Calculated properties

the transition state for diffusion of C into the Ru(10-10) surface (1.4 C atoms/nm², between its most stable site up to 2.15 Å deep and that 2.15 to 4.3 Å deep) was studied in rev-vdW-DF2, where its largest shift in a host atom's position equals 0.43 Å and its deformation energy E_def of the host lattice equals 2.02 eV.